1. H atom on Si-terminated IrSi(011) with axes b < a < c and an existing H coverage of 10.2 nm⁻², supercell area of 1.57 nm²: rev-vdW-DF2 shortest bond from adsorbate H to surface Ir 1.61 Å
2. SiMe3(NMe2) adsorbed on bare IrO2(110), coverage 0.83 per nm², intact: vdW-DF2 (remark: distant slab atoms move, so it may depend on the cell's size; the thin slab distorts; at best metastable, as a reacted form is lower in r2SCAN+rVV10) shortest bond from adsorbate H to surface Ir 1.98 Å